DFT results

| Compound | Symmetry | System | expt. | Method | Remark | Result |
|---|---|---|---|---|---|---|
| rhombohedral AsCa₃O₈P | R3m, rhombohedral | - | - | MACE-MPA-0+D3(BJ) (machine-learned potential) | doubtful: the cell and its end members may not have kept one structure | Ca₃P₂O₈–Ca₃As₂O₈ mixing energy (R3̄m endmembers as reference) 6.995 meV per atom |
| cubic ordered Si₀.₈₇₅Ge₀.₁₂₅ | P4̄3m, cubic | - | - | PET-OMat-S (machine-learned potential) | - | G_Hill 58.85 GPa; aggregate Young's modulus Y (VRH) 143.1 GPa; ΔE_mix vs. Fd3̄m Si and Fd3̄m Ge 7.962 meV per atom; Poisson's ratio from the Hill-averaged bulk and shear moduli 0.215; calculated Vickers hardness (empirical relation) 8.886 GPa; polycrystalline longitudinal elastic wave velocity vl 7.765 km/s |
| orthorhombic Si₂Sn | Imma, orthorhombic | (110) facet, d_slab = 3.9 Å, hydrogen termination | - | PBE | - | slab thickness between the outermost non-H nuclei 3.444 Å; minimum interatomic distance excluding H atoms 2.349 Å |
| monoclinic Mo₂S₃Se₃W | Cm, monoclinic | - | - | r²SCAN+D3(BJ) | - | E_f -0.86 eV/atom |
| InGa3N2As2 | Fmm2 | - | - | PBEsol | - | E_f -0.09 eV/atom |
| TaMoN2 | P63/mmc | neutral N vacancy, 32-atom cell, from the pure elements | - | r²SCAN | - | E_f 3.29 eV |
| cubic AgAlLi₂ | F4̄3m, cubic | (110) facet, d_slab = 4.4 Å | - | PBE+D4 | doubtful: it includes the strain energy of another functional's geometry | surface formation energy 0.99 J/m^2 |
| orthorhombic Ga₂InPSb₂ | Imm2, orthorhombic | neutral antimony antisite on the gallium site (next to 2 P and 2 Sb), supercell size: 30 atoms, reference: pure elements | - | PBEsol | - | E_f 1.11 eV |
| LaNi₂Si₂ | - | thin film exposing the (100) face, approximately 8 Å thick, indexed in the ordered unit cell, with Y on the outermost La sites | - | r²SCAN+rVV10 | - | work function φ 4.37 eV |
| monoclinic ordered CdSe₀.₂Te₀.₈ | Cm, monoclinic | neutral cadmium vacancy defect (site 3 of 5), 30-atom host supercell | - | PBEsol | - | mean radial displacement of the defect's first coordination shell (positive outward) -0.084 Å; greatest distance moved by any host atom 0.371 Å |
| sillimanite (Al2SiO5) | Pnma | Ge substituting for Si, 1 in 4 | - | r²SCAN | - | unit-cell parameter a 7.704 Å; lattice parameter b 5.802 Å; lattice parameter c 7.531 Å; average distance from the impurity site to the 4 nearest atoms 1.737 Å; volume change per atom 1.477 % |
| TaB | Cmcm | (001) surface, 6.3 Å film | TaB (Cmcm): work function 2.89 eV | r²SCAN | - | work function φ 3.64 eV |
| zinc-blende gallium bismide | - | (110) facet, d_slab = 9.0 Å | - | PBEsol | - | electron affinity χ 4.00 eV |
| Mn2CoCuAl4 | Pmmm | - | - | PBEsol | - | magnetization M 0.52 μ_B/atom |
| titanium monosilicide | - | thin film exposing the (010) face, thickness t ≈ 9 Å | - | LDA | - | work function φ 4.16 eV |
| Bi3SbTe6 | Pm | sheet, 1 layer | - | PBEsol+D3(BJ) | - | electron affinity χ 4.38 eV |